First-principles data

With r²SCAN, we obtain for Ag2PdCa3 (P4/mmm, tetragonal) a 4d orbital population per Pd atom (occupied states) of 9.7, a centroid of the occupied Pd 4d PDOS (EF = 0) of -2.81 eV, a 4d orbital population per Ag atom (occupied states) of 9.9 and a centroid of the occupied Ag 4d PDOS (EF = 0) of -5.10 eV.